Computed values

an N dangling bond (backed by two Ga and one Al) with added F near the interface of SiO2 on the polar faces of Al0.25Ga0.75N, 1.1 Å into the Al0.25Ga0.75N from interface 2, the N face, (000-1), of Al0.25Ga0.75N against SiO2 by r²SCAN (remark: one site in one model; the site was built around H, so may be tight; a lower structure may be missing; the passivant doesn't stay bonded at the defect; the defect moves or rebonds away from this site; not checked against measurements) → ΔEb (positive if bound) with respect to F_i 4.8 Å deep in the Al0.25Ga0.75N, EF at midgap(Al0.25Ga0.75N) 0.83 eV, binding energy of F (positive for bound) referenced to the F interstitial 4.8 Å deep in Al0.25Ga0.75N, EF at the conduction-band minimum of Al0.25Ga0.75N 0.43 eV